Calculated properties

formula	symmetry	case	theory	remark	result
Pd2Au2Bi	P4/mbm	Ni(Au) center, 1 in 12	GGA-PBEsol	doubtful	total spin moment per cell 0.245 μB; maximum spin magnetic moment on a single atom 0.195 μB
Rb4IrO4	C2/m	Va(O)[0] center, 36-atom cell	GGA-PBEsol	-	total spin moment per cell 8 μB; maximum spin magnetic moment on a single atom 1.177 μB
C54 RuAl2	-	Mn(Ru) center, 25% Mn	GGA-PBEsol	doubtful: the moment doesn't fit the electron count, so bands are partly filled on this k-mesh	total spin moment per cell 0.826 μB; maximum spin magnetic moment on a single atom 0.910 μB
double perovskite Sr2AlNbO6	-	In(Sr) center, 1 in 8	rMS-RPBEl	-	total spin moment per cell 0.999 μB; maximum spin magnetic moment on a single atom 0.509 μB
LaTaO4	Cmc2_1	Pd(Ta) center, 25% Pd	GGA-PBEsol	-	total spin moment per cell 1 μB
monoclinic wolframite ScNbO4	-	Au(Sc) center, 1 in 4	r²SCAN	-	total spin moment per cell 2 μB; maximum spin magnetic moment on a single atom 0.915 μB
KYRuH6	F-43m	neutral Y vacancy, 72-atom cell	vdW-DF2	-	total spin moment per cell 3.001 μB; maximum spin magnetic moment on a single atom 0.556 μB
Na2AuCoO4	Amm2	Cl(O) center (5-fold site), 1 in 16	r²SCAN	not the ground state	total spin moment per cell 9 μB; maximum spin magnetic moment on a single atom 2.490 μB
MgNbOsGa	F-43m	neutral Nb-on-Mg antisite, 32-atom cell	DD-RSH-CAM	doubtful	total spin moment per cell 0.499 μB; maximum spin magnetic moment on a single atom 0.222 μB
ScZn2BiO6	R3	Va(Sc)[0] center, 40-atom cell	vdW-DF-C09	-	total spin moment per cell 3 μB; maximum spin magnetic moment on a single atom 0.256 μB
KMoPO5Cl	P4/nmm	Se(P) center, 1 in 4	GGA-PBEsol	-	total spin moment per cell 3 μB
rutile MgF2	-	Ag(Mg) center, 1 in 8	r²SCAN	-	total spin moment per cell 1 μB; maximum spin magnetic moment on a single atom 0.640 μB
wolframite-type GaTaO4	-	Ir(Ta) center, 1 in 4	r²SCAN	-	total spin moment per cell 2 μB; maximum spin magnetic moment on a single atom 0.922 μB
high-pressure clinoenstatite (MgSiO3)	-	Sb(Si) center, 25% Sb	TASK	-	total spin moment per cell 0.995 μB; maximum spin magnetic moment on a single atom 0.250 μB
Ba2RuAlO6	R-3m	neutral Ru-on-Al antisite (site 2 of 2), 40-atom cell	MS0	not the ground state	total spin moment per cell 11 μB; maximum spin magnetic moment on a single atom 1.923 μB
Sb4Te3	R-3m	Cr(Sb) center (3-fold site), 1 in 16	PBE0	-	total spin moment per cell 3 μB; maximum spin magnetic moment on a single atom 3.717 μB
CaSc2O4	I4_1/amd	P(O) center, 1 in 16	TASK	-	total spin moment per cell 1 μB; maximum spin magnetic moment on a single atom 0.353 μB
AmSb	R-3m	Ga(Sb) center, 1 in 14	GGA-PBEsol	-	total spin moment per cell 0.000 μB; maximum spin magnetic moment on a single atom 6.239 μB
pseudo-hollandite TlCr5Se8	-	Tl(i)[0] center, 28-atom cell	GGA-PBEsol	doubtful: it relaxed to a cell whose proportions differ from the given one's by over 8%	total spin moment per cell 30.11 μB; maximum spin magnetic moment on a single atom 2.926 μB
Rb9BaCu2Sb4	P1	far pair	AM05	doubtful: the moment doesn't fit the electron count, so bands are partly filled on this k-mesh	total spin moment per cell 1.751 μB; maximum spin magnetic moment on a single atom 0.036 μB
MnTe2S6	C2/m	Va(Te)[0] center, 27-atom cell	rVV10	-	total spin moment per cell 7.003 μB; maximum spin magnetic moment on a single atom 2.703 μB
CdZn2O3	I-4m2	Fe substituting for Zn, 1 in 10	PBEsol+SOC	doubtful: the moment doesn't fit the electron count, so bands are partly filled on this k-mesh	total spin moment per cell 4.813 μB; maximum spin magnetic moment on a single atom 3.798 μB; largest magnitude of the atomic orbital moment μL 0.023 μB
NaPbIrH6	F-43m	Bi substituting for Pb, 1 in 4	r²SCAN+rVV10	doubtful	total spin moment per cell 0.309 μB; maximum spin magnetic moment on a single atom 0.043 μB
CuInCr4Se8	I-4m2	Bi(Se) center (next to 3 Cr and 1 Cu), 1 in 16	HSE	-	total spin moment per cell 22.91 μB; maximum spin magnetic moment on a single atom 3.120 μB
sulphotsumoite (Bi3Te2S)	-	Cl(Te) center (6-fold site), 1 in 12	GAM	doubtful	total spin moment per cell 0.326 μB; maximum spin magnetic moment on a single atom 0.031 μB
NaMnO4	P2_1/c	Fe(Mn) center, 1 in 4	r²SCAN+rVV10	-	total spin moment per cell 1 μB; maximum spin magnetic moment on a single atom 0.685 μB
HfZr3S4Se4	P3	Sb(S) center (next to 1 Hf and 2 Zr), 1 in 12	r²SCAN+rVV10	-	total spin moment per cell 1 μB; maximum spin magnetic moment on a single atom 0.303 μB
pyrochlore La2Zr2O7	-	C(O) center (next to 4 La), 1 in 28	v2-sregTM	-	total spin moment per cell 2.023 μB; maximum spin magnetic moment on a single atom 0.713 μB
chalcopyrite CuBS2	-	Pt(B) center, 1 in 8	GGA-PBEsol	-	total spin moment per cell 0.919 μB; maximum spin magnetic moment on a single atom 0.228 μB
CuB2SnO6	P-1	neutral Cu-on-B antisite, 30-atom cell	AK13	-	total spin moment per cell 3 μB; maximum spin magnetic moment on a single atom 0.714 μB
M-type YTaO4	-	Ba(Ta) center, 1 in 4	PBEsol+SOC	-	total spin moment per cell 2.997 μB; maximum spin magnetic moment on a single atom 0.460 μB; largest magnitude of the atomic orbital moment μL 0.003 μB
SnI2O6F2	P2_1	Va(I)[0] center (site 2 of 2), 44-atom cell	r²SCAN+rVV10	-	total spin moment per cell 1 μB; maximum spin magnetic moment on a single atom 0.339 μB